FeCsO₄ (Pnma, #62) by r2SCAN+U -> valence-band effective DOS at room temperature 1.2e+21 per cm³, energy offset ΔE to the next same-spin valence band 0.00 eV, separation of the valence-band edges of the two spin channels 0.72 eV
UGaLiBr₆ (P3̄1c, #163) by r2SCAN+U -> valence-band effective DOS at room temperature 1.4e+19 per cm³, energy offset ΔE to the next same-spin valence band 0.11 eV, separation of the valence-band edges of the two spin channels 0.03 eV
V₈BaO₁₆ (P1̄, #2) by r2SCAN+U -> valence-band effective DOS at room temperature 1.8e+20 per cm³, energy offset ΔE to the next same-spin valence band 0.02 eV, separation of the valence-band edges of the two spin channels 2.16 eV
FeLuKS₃ (Cm, #8) by DFT (r2SCAN) -> valence-band effective DOS at room temperature 2e+20 per cm³, energy offset ΔE to the next same-spin valence band 0.21 eV, separation of the valence-band edges of the two spin channels 0.11 eV